Computed values

crystal, space group, theory, remark, energy of mixing from VO2 and TiO2 in the P42/mnm structure [meV/atom]
O4TiV, "I4_1md, #109", WC, doubtful: it includes the strain energy of another functional's geometry, 18.36